When the (010) surface of LiGe₂N₃ in No. 36 (top layer LiGe₂N₂, then N) is calculated with DFT (r2SCAN), the surface energy is 1.65 J/m2. When the (112) surface of Pd₅AuGe in No. 123 (top layer 2 Pd, then PdAuGe) is calculated with DFT (r2SCAN), the surface energy is 1.34 J/m2. We ran DFT (r2SCAN) on the (102) surface of Y₃BiO₇ in No. 2 (top layer 3 O, then 3 O and O) and found that its surface energy is 0.90 J/m2. When the (010) surface of lithium tetrachlorogallate (LiGaCl₄) in No. 14 (top layer 2 Cl (out of GaCl₃), then GaCl (out of GaCl₃), Cl, Li, Li, Cl, GaCl₃, GaCl₃ and Cl) is calculated with DFT (r2SCAN), the surface energy is 0.05 J/m2. When the (110) surface of KNaGeO₃ in No. 33 (top layer Na, then KO) is calculated with DFT (r2SCAN), the surface energy is 0.63 J/m2. We ran r2SCAN+rVV10 on the (100) surface of CH₃N₅OZn in No. 57 (top layer H, then O) and found that its surface energy is 0.26 J/m2. When the (103) surface of PrRh2Ge2 in I4/mmm (ending in Rh over Ge) is calculated with DFT (r2SCAN), the surface energy is 1.28 J/m2. When the (100) surface of BaGaAlTe4 in P4/nbm (ending in 2 Te over BaGaAl) is calculated with r2SCAN+rVV10, the surface energy is 0.33 J/m2. When the (103) surface of DyCu₂Ge₂ in No. 139 (top layer Cu, then Ge) is calculated with DFT (r2SCAN), the surface energy is 1.06 J/m2. When the (112̄1) surface of ScIr₃B₂ in No. 191 (top layer half a plane of Ir, then ScIr₂B₂) is calculated with DFT (r2SCAN), the surface energy is 1.97 J/m2. When the (011) surface of W₃Mo in No. 71 (top layer half a plane of Mo, then W) is calculated with DFT (r2SCAN), the surface energy is 3.83 J/m2. When the (110) surface of Ti3P-type Ta₃Si (top layer Ta, then Ta and TaSi) is calculated with DFT (r2SCAN), the surface energy is 2.43 J/m2. We ran DFT (r2SCAN) on the (101) surface of TmAu₂ in No. 139 (top layer Au, then Tm) and found that its surface energy is 1.53 J/m2. We ran DFT (r2SCAN) on the (114) surface of D023 MnPd3 in I4/mmm (ending in MnPd3 over MnPd3) and found that its surface energy is 1.51 J/m2. We ran r2SCAN+U on the (001) surface of holmium orthoferrite (HoFeO₃) (top layer O, then 2 O and Ho) and found that its surface energy is 1.55 J/m2. When the (100) surface of CaIrGe₃ in No. 107 (top layer CaIrGe₃, then CaIrGe₃) is calculated with DFT (r2SCAN), the surface energy is 0.93 J/m2.